Calculated properties

r2SCAN+D3(BJ) predicts that monoclinic ZrSSe in P21/m has a ΔE (vs. P3m1 phase) of 1.88 meV per atom.
Stillinger-Weber (force field) gives rhombohedral HgZn4STe4 in R3m an average volume per atom of 27 Å3/atom.